Calculations on the Ba4SrAu(010) surface (P2_1/m, monoclinic) (12.5 Å thick) with DFT (LDA) (remark: doubtful: it includes the strain energy of another functional's geometry) yield a surface energy of 0.63 J/m2. Calculations on the TaNbCN(11-20) surface (P3m1, trigonal) (4.5 Å thick) with DFT-r2SCAN yield a surface energy of 2.99 J/m2. With DFT-r2SCAN, we obtain for the (010) surface of güggenite (MgCu2O3) (14.0 Å thick) a density of states within about 0.2 eV of the Fermi level of 0.479 states/eV per atom. Calculations on substitutional vanadium on the Mn site in MnPdTe (R3m, rhombohedral) (1 out of 8) with PBEsol+DMFT yield a largest lasting moment of a d shell in the paramagnet of 4.195 μB and a largest instantaneous moment of a d shell of 4.250 μB.